{"compound": "BaBO2(OH)", "space_group": "P21/c", "method": "HSE06, on the structure from r2SCAN", "high-frequency dielectric constant (HSE06)": 2.88}
{"compound": "NbO2Cl", "space_group": "No. 11", "method": "optB86b-vdW", "net spin moment [Bohr magnetons per atom]": 0.00}